Simulation summary

crystal; symmetry; case; theory; remark; result; experiment
Ir4Ni; C2/m, monoclinic; Cu_Ir, 1/24 substitution; PBEsol; -; substitution energy 0.38 eV; -
NiAgCu2(11-20); R3m, rhombohedral; 5.2 Å slab; PBEsol; -; work function 4.47 eV; -
VNi3(100); Pmmn, orthorhombic; 8.1 Å slab; r²SCAN+rVV10; -; surface energy 2.81 J/m2; -
γ-CuI; F-43m; (110) surface, 6.3 Å film; r2SCAN; -; ionization potential 5.04 eV; CuI (F-43m): ionisation energy 6 eV (photoemission threshold)
Ba2TaS2Se2(100); I4/mmm, tetragonal; 7.2 Å slab; HSEsol; -; calculated band gap 0.00 eV; -
Ir4Al; I4/m, tetragonal; -; optPBE-vdW; -; lowest optical phonon at the zone centre (negative if imaginary) 117.8 cm⁻¹; -
AgVF6(100); C2/m, monoclinic; 7.8 Å slab; MS1; -; electron affinity 6.40 eV; -
NbPt3Al2; P4/mmm; (101) surface, 10.9 Å film; HSEsol+SOC; -; work function 4.58 eV; -
Pt5Ag; Cmmm, orthorhombic; -; r2SCAN; -; "lattice constant a 3.976 Å; lattice constant b 11.97 Å; lattice constant c 3.914 Å; density 19.32 g/cm³; mean distance to the nearest neighbour 2.775 Å; shortest distance between two atoms 2.764 Å"; -
Rh3Ni; Pmmm; -; PBEsol; -; bulk modulus 279 GPa; -
Nb3VO8; Pm, monoclinic; -; HSE06; -; "density of states within about 0.4 eV of the Fermi level 0.152 states/eV per atom; spin polarisation near the Fermi level 45.98 %; largest spin moment on one atom 1.915 μB"; -
ScPt5Zn4(101); P4/mmm, tetragonal; 11.4 Å slab; PBEsol; -; density of states within about 0.2 eV of the Fermi level 0.318 states/eV per atom; -
PdAuIn2(110); Fm-3m, cubic; 9.4 Å slab; TM; -; work function 4.38 eV; -
MoPt3Cu2; P4/mmm; -; SevenNet-0 (machine-learned potential); -; volume 14.4 Å³/atom; -
TiNbVIr; F-43m; (110) surface, 6.5 Å film; HSE06; -; work function 4.50 eV; -
double perovskite Sr2InSbO6; -; Cl_O (site 3 of 3), 1/24 substitution; r2SCAN; -; "lattice constant a 5.833 Å; lattice constant b 5.893 Å; lattice constant c 10.01 Å; mean distance from the doped site to its 2 nearest neighbours 2.459 Å; change in volume per atom 4.399 %"; -
HfVMn4; F-43m, cubic; Ta_Hf, 1/4 substitution; PBEsol; -; "density of states within about 0.4 eV of the Fermi level 1.472 states/eV per atom; spin polarisation near the Fermi level 3.57 %"; -
Ta3W2Mo3; Immm, orthorhombic; -; BEEF-vdW; -; density of states within about 0.2 eV of the Fermi level 0.466 states/eV per atom; -
Pt2Al3; P-3m1; (11-20) surface, 4.2 Å film; HSE06; doubtful: it includes the strain energy of another functional's geometry; surface energy 1.57 J/m2; -
In3Ga2As2Sb3; C2; Ge substituting for As (next to 4 In), 1 in 6; vdW-DF-cx; doubtful: it includes the strain energy of another functional's geometry; substitution energy 0.91 eV; -
Sc2GeSe; R-3m; (10-10) surface, 6.6 Å film; BEEF-vdW; -; density of states within about 0.2 eV of the Fermi level 0.652 states/eV per atom; -
CaFeNiAs2(100); I-4m2, tetragonal; 7.9 Å slab; HSE06; not the ground state; work function 4.42 eV; -
Ti2Sn3SSe9; P1, triclinic; neutral v_Se (site 7 of 9), 30-atom host supercell, chemical potentials taken from the elemental phases; LDA; doubtful: it includes the strain energy of another functional's geometry; formation energy 0.63 eV; -
V5Ru6Si(010); Cmmm, orthorhombic; 6.3 Å slab; PBEsol; -; surface energy 2.85 J/m2; -